Calculated properties

At the r²SCAN level, YPd$_3$In$_2$ (P$\bar{3}$m1) shows a unscreened plasma energy of free electrons of 5.04 eV, a least unscreened plasma energy over polarisations of 4.06 eV, a lowest plasmon of 12.03 eV, a plasmonic quality −ε1/ε2 at 633 nm of 0.76, a sunlight absorbed by an opaque piece of 36 % and a daylight through a 10 nm film of 47 %. According to r²SCAN, Mg$_2$PdIn (P4/mmm) has a unscreened plasma energy of free electrons of 7.11 eV, a lowest plasmon of 11.84 eV, a plasmonic quality −ε1/ε2 at 633 nm of 1.6, a sunlight absorbed by an opaque piece of 21 %, a daylight through a 10 nm film of 26 % and a width of hyperbolic range of 0.00 eV. At the r²SCAN level, Ca$_8$Pt$_2$Au$_3$ (Cmmm) shows a unscreened plasma energy of free electrons of 2.64 eV, a lowest plasmon of 10.48 eV, a plasmonic quality −ε1/ε2 at 633 nm of 1.1, a sunlight absorbed by an opaque piece of 36 %, a daylight through a 10 nm film of 49 % and a width of hyperbolic range of 0.00 eV. At the r²SCAN level, TbPtIn (P$\bar{6}$2m) shows a unscreened plasma energy of free electrons of 3.84 eV, a least unscreened plasma energy over polarisations of 3.12 eV, a lowest plasmon of 14.11 eV, a sunlight absorbed by an opaque piece of 46 %, a daylight through a 10 nm film of 24 % and a width of hyperbolic range of 0.00 eV. At the r²SCAN level, Y$_2$Ag$_3$SnS$_6$ (C2/m) shows a unscreened plasma energy of free electrons of 1.93 eV, a least unscreened plasma energy over polarisations of 1.23 eV, a lowest plasmon of 0.65 eV, an interband onset of 0.81 eV, a width of clear window above plasmon of 0.16 eV and a sunlight absorbed by an opaque piece of 73 %. At the r²SCAN level, Ti$_3$CrCo$_2$ (Cmmm) shows a unscreened plasma energy of free electrons of 4.21 eV, a least unscreened plasma energy over polarisations of 3.85 eV, a lowest plasmon of 16.20 eV, a sunlight absorbed by an opaque piece of 44 %, a daylight through a 10 nm film of 19 % and a width of hyperbolic range of 0.00 eV. According to r²SCAN, Sc2RhZn (Fm-3m) has a unscreened plasma energy of free electrons of 5.38 eV, a lowest plasmon of 13.41 eV, a plasmonic quality −ε1/ε2 at 633 nm of 0.07, a sunlight absorbed by an opaque piece of 42 %, a daylight through a 10 nm film of 49 % and a mean interband ε2 from 800 to 2500 nm of 25. According to r²SCAN, Y2FeIr4B4 (Fmmm) has a unscreened plasma energy of free electrons of 2.85 eV, a least unscreened plasma energy over polarisations of 2.72 eV, a lowest plasmon of 18.53 eV, a sunlight absorbed by an opaque piece of 49 %, a daylight through a 10 nm film of 22 % and a width of hyperbolic range of 0.00 eV. According to r²SCAN, MgGa6Sn (Amm2) has a unscreened plasma energy of free electrons of 8.52 eV, a least unscreened plasma energy over polarisations of 7.60 eV, a lowest plasmon of 13.50 eV, a plasmonic quality −ε1/ε2 at 633 nm of 1.9, a sunlight absorbed by an opaque piece of 11 % and a daylight through a 10 nm film of 10 %. According to r²SCAN+U+rVV10, K$_2$CrI$_4$ (I4/mmm) has a unscreened plasma energy of free electrons of 1.70 eV, a least unscreened plasma energy over polarisations of 0.27 eV, a lowest plasmon of 1.23 eV, a width of clear window above plasmon of 3.43 eV, a sunlight absorbed by an opaque piece of 83 % and a daylight through a 10 nm film of 93 %. According to r²SCAN, Ba$_3$Rh$_4$Sn$_4$ (I$\bar{4}$3m) has a unscreened plasma energy of free electrons of 2.11 eV, a lowest plasmon of 11.30 eV, a sunlight absorbed by an opaque piece of 49 %, a daylight through a 10 nm film of 30 % and a mean interband ε2 from 800 to 2500 nm of 30. According to r²SCAN, ZrTaGaC (P-6m2) has a unscreened plasma energy of free electrons of 3.37 eV, a least unscreened plasma energy over polarisations of 2.74 eV, a lowest plasmon of 18.86 eV, a sunlight absorbed by an opaque piece of 46 %, a daylight through a 10 nm film of 25 % and a width of hyperbolic range of 0.00 eV.